Calculated properties

Formula & Space group & Functional & Formation energy [eV per atom] \\
\hline
Ni6AlAs & P4/mmm & N12 & -0.4 \\